Calculated properties

| Crystal | Symmetry | Functional | Result | measured |
|---|---|---|---|---|
| BaSbF6 | C2/m | DFT (r2SCAN) | effective electron mass at 8° to the a direction 22 m₀; me* along b 22 m₀; electron effective mass me* at 8° from the (001) normal 23 m₀ | - |
| EuPd3B | Pm-3m | DFT (r2SCAN) | reflectance (λ = 450 nm) 43 %; reflectance (λ = 550 nm) 55 %; reflectance (λ = 633 nm) 46 %; reflectance (λ = 650 nm) 44 % | - |
| Rh4PdPt2 | R-3m | DFT (r2SCAN) | stiffness matrix element C11 421 GPa; stiffness matrix element C12 183 GPa; stiffness matrix element C13 154 GPa; stiffness matrix element C33 419 GPa; stiffness matrix element C44 107 GPa; stiffness matrix element C14 29.1 GPa | - |
| Ni2Pt | Cmcm | DFT (r2SCAN) | magnetic moment 0.66 μB/atom | - |
| Y2Co3Ru | R-3m | DFT (r2SCAN) | site-resolved magnetic moment (Y) -0.28 μ_B; site-resolved magnetic moment (Co) 1.68 μ_B; site-resolved magnetic moment (Ru) 0.94 μ_B | - |
| K2Fe2O(AsO4)2 | Pnma | r2SCAN+U | mh* along b 0.94 m₀; hole effective mass along a 16 m₀ | - |
| BaCaGaGe | Amm2 | DFT (r2SCAN) | average Bader charge of Ba 1.16 e; average Bader charge of Ca 1.35 e; average Bader charge of Ga -1.05 e; average Bader charge of Ge -1.45 e | - |
| Ti8FeCo2 | C2/m | DFT (r2SCAN) | electronic DOS at the Fermi energy 0.59 per eV per atom | - |
| FePd2Pt5 | I4/mmm | DFT (r2SCAN) | unscreened intraband plasma energy 5.07 eV; lowest bare plasma energy over all polarisations 4.03 eV; −Re(ε)/Im(ε) at a wavelength of 633 nm 0.67; solar absorptivity of the opaque material 25 %; light transmittance τv of a 10 nm layer 15 %; bandwidth of hyperbolic dispersion 0.00 eV | - |
| Sb2S3 | P21/m | GW (G0W0@r2SCAN) | calculated min. direct gap 1.59 eV; quasi-particle pole strength at the valence band top 0.75; Z(CBM) 0.78; calculated electronic band gap Eg with SOC included 1.42 eV; calculated Eg^dir (with SOC) 1.50 eV | Sb2S3 (Pnma): smallest direct gap = 1.72 eV (single crystal, direct, optical absorption); Sb2S3 (stibnite, Pnma): band gap = 1.72 eV |
| cubic Laves phase NbCo2 | - | DFT (r2SCAN) | stiffness matrix element C11 284 GPa; stiffness matrix element C12 174 GPa; stiffness matrix element C44 120 GPa | - |
| PbPaNS2 | P4/nmm | r2SCAN+rVV10 | ab-plane effective electron mass 1.1 m₀ | - |